{"formula": "hafnium zirconate (HfZrO4)", "sg": "#7", "case": "silicon–vacancy complex (Si(Hf)–V(O)), orthorhombic (polar), (001) planes occupied alternately by Hf and Zr, defect charge +2, O site with CN = 3, C1 local symmetry", "xc": "r2SCAN", "mean distance from Si to 4 O neighbours (for the defect's Si) [Å]": 1.682, "net spin moment [μB]": 0}
{"formula": "alpha-quartz germanium(IV) oxide", "sg": "#152", "case": "hafnium–silicon complex (Hf(Ge)–Si(Ge)), q = 0, point group C1", "xc": "HSE06 at r²SCAN's lattice", "mean distance from Si to 4 O neighbours (for the defect's Si) [Å]": 1.619}